Simulation summary

Calculations on InCrO3 (Pnma) with r2SCAN+U+rVV10 yield a hole mass in the lightest direction of 2.75 mₑ, a hole mass in the heaviest direction of 5.34 mₑ, a distance from the holes' edge to the other spin's of 0.00 eV and a holes' distance to the next band at their edge of 0.13 eV. With r2SCAN+rVV10, we obtain for MgCdZn2Se4 (I-42m) a hole mass in the lightest direction of 0.78 mₑ, a hole mass in the heaviest direction of 0.87 mₑ, a distance from the holes' edge to the other spin's of 0.00 eV and a holes' distance to the next band at their edge of 0.00 eV.